Computed values

According to r2SCAN+U, MnBeSi$_2$O$_6$ (space group C2/c) has a mean Mn spin magnetic moment including the spin polarization it induces of 5 μ_B.

At the r²SCAN level, Ag$_2$ScY$_3$ (space group P4/mmm) (remark: With all its spins parallel, the crystal lies 25 meV per spin above this order in r2SCAN, which is far more than in the model. So its spins don't follow the model, and none of these values can be relied on) shows a mean Sc spin magnetic moment including the spin polarization it induces of 1.73 μ_B.

According to r2SCAN+U, RhNiSr$_2$O$_6$ (space group P2$_1$/c) has a mean Ni spin magnetic moment including the spin polarization it induces of 2 μ_B and a mean Rh spin magnetic moment including the spin polarization it induces of 3 μ_B.

At the r2SCAN+U level, LiCa3FeO6 (space group R-3c) shows a mean Fe spin magnetic moment including the spin polarization it induces of 3 μ_B.

At the r2SCAN+U level, lithium nickel dioxide (space group P2$_1$/c) shows a mean Ni spin magnetic moment including the spin polarization it induces of 1 μ_B.

At the r2SCAN+U level, Mn$_2$HPO$_3$F$_2$ (space group Pnma) shows a mean Mn spin magnetic moment including the spin polarization it induces of 5 μ_B.

At the r2SCAN+U level, MoSnMnO$_6$ (space group P4$_2$nm) shows a mean Mn spin magnetic moment including the spin polarization it induces of 4 μ_B and a mean Mo spin magnetic moment including the spin polarization it induces of 1 μ_B.

According to r2SCAN+U, FeSnSbO6 (space group P-31c) has a mean Fe spin magnetic moment including the spin polarization it induces of 5 μ_B.